## trigonal Cs$_3$BaSr$_2$Br$_9$ (P-3m1)
r²SCAN+rVV10 results
electron DOS effective mass: 0.41 m0
effective density of states in the conduction band at 300 K: 6.5e+18 cm^-3
gap to the next-higher conduction band: 0.69 eV
effective hole mass: 2.6 m0
density of states effective mass of holes: 7.6 m0
valence band effective density of states N$_v$ at 300 K: 5.2e+20 cm^-3